TaN (tantalum mononitride) (I41md, no. 109), biaxially strained by -2% in the (001) plane / DFT (PBEsol) / electron effective mass: 0.39 m0